harmonic transition-state theory on optB88-vdW//rev-vdW-DF2 run on reaction Ru(acac)2(CO)2* → Ru(acac)2(CO)* + CO* on Ru(0001), acac: acetylacetonate (remark: the same calculation in rev-vdW-DF2 missed its lab check on barriers) finished: log10 k_f(200 °C) in s⁻¹ = 12.2, log10 k_f(300 °C) in s⁻¹ = 12.3, log10 k_f(400 °C) in s⁻¹ = 12.4, log10 of the reverse rate constant in s⁻¹ at 300 °C, per site at unit coverages = -0.5, log10 of the probability of reaction per surface impingement from the gas at 300 °C = 0.0
harmonic transition-state theory on optB88-vdW//rev-vdW-DF2 run on surface reaction CH3C(CH3)N* + O* ⟶ CH3C(CH2)N* + OH* on the Mo(321) slab (remark: the same calculation in rev-vdW-DF2 missed its lab check on barriers) finished: log10 of the forward rate constant in s⁻¹ at 200 °C, per site at unit coverages = 0.5, log10 of the forward rate constant in s⁻¹ at 300 °C, per site at unit coverages = 2.6, log10 of the forward rate constant in s⁻¹ at 400 °C, per site at unit coverages = 4.1, log10 of the reverse rate constant in s⁻¹ at 300 °C, per site at unit coverages = 3.3